First-principles data

Within vdW-DF3-opt1, Cu-site Hf in L12-ordered Au3Cu (1 out of 8) (remark: doubtful: it includes the strain energy of another functional's geometry) is found to have a substitutional energy of -1.4 eV. Sn-site Ga in zinc blende SiSn (1 out of 16) was studied in DFT-PBEsol (remark: doubtful), where its substitutional energy equals 0.0 eV. Within rev-vdW-DF2, Zn substituting for Hg in HHgOF [P212121] (1 in 8) (remark: doubtful: it includes the strain energy of another functional's geometry) is found to have a substitutional energy of -2.4 eV. Lu substituting for Sc in BaScAu [P4/nmm] (1 in 8) was studied in r2SCAN+SOC, where its substitutional energy equals 0.0 eV. Within DFT (LDA), Cd substituting for Zn in SrZnGa [P63/mmc] (1 in 8) (remark: doubtful: it includes the strain energy of another functional's geometry) is found to have a substitutional energy of -0.1 eV. Within r2SCAN+rVV10, Sn substituting for Ge in TiNi3Ge2 [P63/mmc] (1 in 12) (remark: doubtful: it includes the strain energy of another functional's geometry) is found to have a substitutional energy of 0.7 eV. Within MS2, Mg-site Pb in BaGe2Mg2 [I4/mmm] (1 out of 10) (remark: doubtful: it includes the strain energy of another functional's geometry) is found to have a substitutional energy of 1.0 eV. Te-site Cl in PtTe [R-3m] (1 out of 14) was studied in PET-MAD-S 1.6 (machine-learned potential) (remark: doubtful: it includes the strain energy of another functional's geometry), where its substitutional energy equals 0.3 eV. F-site Cl (site 1 of 6) in AgF6Pd [P-1] (1 out of 36) was studied in SOGGA (remark: doubtful: it includes the strain energy of another functional's geometry), where its substitutional energy equals 1.1 eV. Ni-site Pt (site 1 of 2) in Ni2P3Zr2 [P-1] (1 out of 8) was studied in DFT-PBEsol, where its substitutional energy equals 0.5 eV. Within r2SCAN+rVV10, Rh-site Pd (site 2 of 5) in FeMoRh14 [P4/mmm] (1 out of 28) is found to have a substitutional energy of 0.0 eV. Ga substituting for B (site 1 of 2) in InAl3B2As6 [P1] (1 in 8) was studied in PET-OMAD-S (machine-learned potential), where its substitutional energy equals -2.2 eV. Within DFT-PBEsol, Al-site Ge (next to 6 Ni and 2 Ru) in Al3Ni2Ru [P-3m1] (1 out of 18) is found to have a substitutional energy of 0.9 eV. Within AM05, Ag-site Cd (site 1 of 3) in Ag5Cu4 [R3] (1 out of 20) (remark: doubtful: it includes the strain energy of another functional's geometry) is found to have a substitutional energy of -0.2 eV. Ni-site Co in Cu2MoNi [P4mm] (1 out of 8) was studied in PET-OMat-S (machine-learned potential), where its substitutional energy equals 0.3 eV. Within DFT-PBEsol, Zn-site Re in Ag2O4SiZn [Pc] (1 out of 4) (remark: doubtful: two programs disagree under PBEsol) is found to have a substitutional energy of 3.6 eV. Within rVV10, Ta substituting for W in WMoS2Se2 [Pmn21] (1 in 4) is found to have a substitutional energy of -0.7 eV. Te-site S (site 5 of 7) in Cd5MgTe7Zn [R3m] (1 out of 21) was studied in DFT-PBEsol, where its substitutional energy equals -0.6 eV. Within MACE-MPA-0 (machine-learned potential), Si substituting for Al in Cs2AlF5 [P4/mmm] (1 in 4) is found to have a substitutional energy of 2.1 eV. Within PET-OMat-S+D3(BJ) (machine-learned potential), Te-site As (site 3 of 3) in Cd4Se2Te3Zn [C2] (1 out of 9) is found to have a substitutional energy of 1.1 eV. Hg-site Cu in CdHgS2 [R3m] (1 out of 7) was studied in DFT (r2SCAN), where its substitutional energy equals 0.4 eV. Ti substituting for Sc (next to 8 Ag) in Sc5RhAg4 [P4/mmm] (1 in 20) was studied in DFT-PBEsol, where its substitutional energy equals 0.9 eV. Ni-site Cu in Ni3Ta [Pm-3n] (1 out of 24) was studied in DFT (r2SCAN), where its substitutional energy equals 0.2 eV. Ge-site Sn in GeLi2S4Zn [Pc] (1 out of 4) was studied in vdW-DF3-opt2, where its substitutional energy equals 0.0 eV.